According to HSE, trigonal magnesium cadmium phosphide MgCd2P2 [P-3m1] has a density-of-states mass of the holes in HSE06 of 1.54 mₑ, a density-of-states mass of the electrons in HSE06 of 0.77 mₑ, a complexity factor of the holes in HSE06 of 5.2, a hole mass in HSE06, in the lightest direction of 0.25 mₑ, a hole mass in HSE06, in the heaviest direction of 1.06 mₑ and a least vertical distance from the holes' band to the next, near its edge, in HSE06 of 0.02 eV.
At the HSE06 with spin-orbit coupling where it matters, at 300 K level, ZrNH [P21/m] shows a density-of-states mass of the holes in HSE06 of 0.59 mₑ.
At the HSE06 with spin-orbit coupling where it matters, at 300 K level, tetragonal BeIn2GeN4 [I-4] shows a density-of-states mass of the holes in HSE06 of 0.96 mₑ.
According to HSE06 with spin-orbit coupling where it matters, at 300 K, tetragonal ZnIn2GeN4 [I-4] (carriers: holes) has a density-of-states mass of the holes in HSE06 of 1.77 mₑ.
According to HSE06 with spin-orbit coupling where it matters, at 300 K, rhombohedral silver bismuth diselenide [R-3m] has a density-of-states mass of the holes in HSE06 of 1.26 mₑ and a density-of-states mass of the electrons in HSE06 of 0.31 mₑ.
At the HSE06 with spin-orbit coupling where it matters, at 300 K level, tetragonal Sr3Fe2O5Cl2 [I4/mmm] (carriers: holes) (remark: without spin-orbit coupling) shows a density-of-states mass of the holes in HSE06 of 4.22 mₑ.
At the HSE06 with spin-orbit coupling where it matters, at 300 K level, tetragonal dysprosium silver selenide DyAgSe2 [I4_1md] (remark: without spin-orbit coupling) shows a density-of-states mass of the holes in HSE06 of 1.51 mₑ and a density-of-states mass of the electrons in HSE06 of 0.22 mₑ.
At the HSE06 with spin-orbit coupling where it matters, at 300 K level, tetragonal MgAl2GeSe2 [I-4m2] shows a density-of-states mass of the holes in HSE06 of 4.90 mₑ.
At the HSE06 with spin-orbit coupling where it matters, at 300 K level, orthorhombic LuHfNb3W3O20 [Cmm2] (carriers: holes) shows a density-of-states mass of the holes in HSE06 of 6.55 mₑ.
According to HSE06 with spin-orbit coupling where it matters, at 300 K, hexagonal MoSiN4 [P-6m2] has a density-of-states mass of the holes in HSE06 of 0.51 mₑ.
According to HSE06 with spin-orbit coupling where it matters, at 300 K, tetragonal Al2GeSe [I-42d] has a density-of-states mass of the holes in HSE06 of 2.10 mₑ.